Calculated properties

- amorphous InGaZnO4 (cooled at 270 K/ps), Zn atom (bonded to 3 O at 1.84 to 1.94 Å), defect-free, quenched sample 2: HSE06 on r²SCAN geometries (remark: such values missed their lab check; a learned potential made the glass) ⁶⁷Zn quadrupolar coupling constant C_Q 48.3 MHz
- the gas-phase dissociative electron attachment e⁻ + SnF2(NH2)2 → SnF(NH2)2 + F⁻: r²SCAN-D4//ωB97X-D3(BJ) (remark: not checked against measurements) 0 K thermochemical threshold energy 1.43 eV
- gas-phase ion-pair formation e⁻ + WOCl4(OMe2) → WOCl3(OMe2)⁺ + Cl⁻ + e⁻: B2GP-PLYP-D3(BJ)//ωB97X-D3(BJ) (remark: not checked against measurements) 0 K thermochemical threshold energy 6.67 eV
- bare Co(0001), reaction MoO2Br2 → MoOBr2* + O*, 0.84 nm² cell: optB88-vdW//r²SCAN+rVV10 (remark: not checked against measurements) E(adsorbed products) − E(separated reactants), with the surface annealed -2.06 eV
- SiCl4 on hydroxylated bixbyite In2O3(111) with 3.4 bridging OH per nm², molecular adsorption, coverage 0.56 nm⁻²: r²SCAN+rVV10 (remark: not checked against measurements; partly dissociated, with a bond stretched by over 18%; at best metastable, as a reacted form is lower in r2SCAN+rVV10; a bond of the surface opens) ΔE_ads (negative means binding) -1.51 eV
- Cl on the Al site at the coincidence interface between RuAl(110) and Ta-terminated TaN(0001) in the WC structure, 1.51 nm² of interface per solute atom, surface cell ratio 6:10, relative rotation 24.7°, residual TaN strain 1.6% / -0.5%: r2SCAN (remark: not checked against measurements; an idealized interface, with no sites tried inside the TaN; its electronic state is unsure; the host has moments that may be an artifact; may not be fully relaxed; the conductor would break within itself first) EFS^seg, bulk RuAl substitutional site to RuAl fracture surface (negative if bound) -3.68 eV
- Si-I, complex of substitutional carbon and substitutional antimony (C_Si–Sb_Si), charge 0, C3v symmetry, local vibrational mode: the only one, 2-fold degenerate: r2SCAN harmonic frequency ω 682 1/cm, harmonic vibrational frequency (64-site supercell, single k-point) 683 1/cm, harmonic LVM frequency (defect carbon as ¹³C instead of ¹²C) 661 1/cm
- fluorinated monoclinic ZrO2(001) with 7.5 bridging F/nm², after adsorption of 7.5 HF/nm², cell area 1.07 nm²: HSE06//r²SCAN+rVV10 (remark: a rebuilt layer, which a real surface needn't reach) VBM of the upper half of the slab vs. vacuum -8.84 eV, vacuum-referenced CBM projected on the upper half of the slab -3.32 eV
- Li3Al2 in R-3m, r2SCAN structure: LAK average Fermi velocity 10.1 ×10⁵ m/s
- gas-phase electron-impact dissociative ionization InH2(AsH3) + e⁻ → H⁺ + InH(AsH3) + 2e⁻: ωB97M-V//ωB97X-D3(BJ) (remark: not checked against measurements) 0 K thermochemical threshold energy 15.00 eV
- an isolated pair of neutral P and In atoms, lowest electronic state found, spin-unrestricted: scalar-relativistic r²SCAN (remark: spin-contaminated, so the true ground state's may differ) net number of unpaired spins at a separation of 0.6 Å 0.00
- gaseous GaMe2(nPr), name: dimethyl(propyl)gallium: ωB97X-D3(BJ) ZPVE 4.493 eV
- amorphous In-Ga-Zn oxide (In:Ga:Zn = 5:1:6), O atom (bonded to 1 In and 2 Zn; 2.02 Å from the defect) at interstitial H (charge +1; as a hydroxyl; nearest metals Zn at 2.5 Å, Zn at 2.6 Å, In at 2.6 Å, In at 2.6 Å and In at 2.8 Å): r2SCAN (remark: such values missed their lab check; a learned potential made the glass) oxygen-17 quadrupolar coupling C_Q 3.84 MHz, EFG asymmetry parameter η 0.69
- gas-phase reaction ZnH(NiPr2) → Zn + HNiPr2: PBE0-D3(BJ) (remark: not checked against measurements) ΔH_298K for the reaction 3.0 kJ/mol, reaction entropy ΔSr (298 K, 1 bar) 118 J/(mol K)
- gaseous Rh(OAc)2, name: bis(acetato)rhodium: ωB97X-D3(BJ) center–ligand internuclear distance R(Rh–O) 2.072 Å, minimum bond angle θ(O–Rh–O) 63 deg, largest oxygen–rhodium–oxygen bond angle 180 deg
- SiI3CH3 adsorbed on Si-terminated tetragonal MoSi2(112): rev-vdW-DF2 (remark: this method missed its lab check) binding energy to the surface (negative if bound) -0.78 eV, ΔE_form (ref. CH4(g), SiH4(g), HI(g), H2(g)) -2.74 eV
- bare Ir(111), surface Ir atom (bonded to 9 Ir, and to O of the adsorbate; 0.1 Å above the adsorbate-free surface's top heavy atom) beside intact adsorbed EtOH, coverage 0.98 per nm²: r²SCAN on r²SCAN+rVV10 geometries Bader charge on Ir in the ground state 0.11 e, QTAIM charge of Ir in the presence of the core hole, including the hole's charge -0.05 e
- amorphous In-Zn-O with In:Zn = 1:1, In atom (neighbours O at 2.03, 2.09, 2.12, 2.18 and 2.32 Å; nearest metal Zn at 3.11 Å; 3.28 Å from the defect) at interstitial H (charge 0; as H on metal; nearest metals Zn at 1.7 Å, Zn at 1.8 Å, In at 2.4 Å, Zn at 3.2 Å and In at 3.3 Å): r2SCAN (remark: a learned potential made the glass; the structure isn't a minimum in HSE06; this form is never the stable one in HSE06) s-channel spin population in the atom's projector augmented-wave sphere -0.001 electrons, on-site p spin magnetisation within the PAW radius -0.001 electrons, atomic d spin population ρd within the PAW radius 0.000 electrons
- Be-Si co-doped wurtzite GaN with 8.33% Be and 8.33% Si on the cation sites, fully relaxed Ga40Be4Si4N48 supercell, one special quasi-random structure: PBEsol (remark: not checked against measurements) lattice parameter a 3.134 Å, lattice constant c 5.109 Å
- 6-atom Pd cluster on a single sheet of h-BN, unreacted adsorbed state: rev-vdW-DF2 (remark: the same calculation in r2SCAN+rVV10 missed its lab check; the program warned about an electronic state; the flat form may be barely stable, or a saddle) energy of the heaped or upright form less the flat-lying form -1.87 eV
- bare Mo(110), reaction MoOF4 → MoOF3* + F* at a full inhibitor layer of aniline (bound by aniline → C6H6N* + ½ H2; 2.6 per nm²), 1.54 nm² cell, gas at 10 Pa: transition-state theory on rev-vdW-DF2//r²SCAN+rVV10 (remark: not checked against measurements; each molecule is taken to wait as the bound ion; the inhibitors move aside, over an unknown barrier; the top may be a constrained point on the way into the layer; with estimated vibrations) base-10 logarithm of the reverse rate coefficient in s⁻¹ at 400 °C 5.7
- gas-phase reaction Ge(acac)2 + H2O → Ge(OH)(acac) + Hacac, acac: acetylacetonato: transition-state theory on CCSD(T)//ωB97M-V (remark: not checked against measurements; the barrier from the reactants' complex may be much higher) log10(k′/s⁻¹), with k′ the pseudo-first-order rate constant at 100 Pa co-reactant and 200 °C -1.9, log10(k′/s⁻¹), with k′ the pseudo-first-order rate constant at 100 Pa co-reactant and 300 °C -1.1, log10(k′/s⁻¹), with k′ the pseudo-first-order rate constant at 100 Pa co-reactant and 400 °C -0.5
- gaseous YCl2(NCO): PBE0-D3(BJ) coordination bond length Y-Cl, central atom to ligand 2.438 Å, coordination bond length Y-N, central atom to ligand 2.123 Å, IAO charge on the central Y 1.39 e, Bader partial charge on the Y centre 2.20 e
- the gas-phase dissociative ionization e⁻ + NiCl(NH2) → Ni(NH2)⁺ + Cl + 2 e⁻: CCSD(T)//ωB97X-D3(BJ) (remark: not checked against measurements) 0 K thermochemical threshold energy 11.83 eV